Computed values

pristine Mo(100) after an uptake of 15.2 N atoms nm⁻², recoil ejection of N from the surface, kick along the outward normal to the N atom, which has 3 N-Mo bonds to the surface and is outermost, 0.79 nm² cell at 0 K, one trajectory after a recoil of 8.299 eV by r2SCAN molecular dynamics -> magnetic moment within the N's atomic spheres (at 5.23 fs) 0.00 μB, magnetic moment within the N's atomic spheres (at 11.76 fs) 0.00 μB, magnetic moment within the N's atomic spheres (at 21.47 fs) 1.39 μB, magnetic moment within the N's atomic spheres (at 32.94 fs) 1.65 μB, magnetic moment within the N's atomic spheres (at 52.46 fs) 1.81 μB